{"compound": "H6Mg2Sr", "space_group": "P-31m", "method": "HSE06", "lattice constant a [Å]": 5.132, "lattice constant c [Å]": 5.133, "density [g/cm³]": 2.018, "mean distance to the nearest neighbour [Å]": 1.998, "shortest distance between two atoms [Å]": 1.944}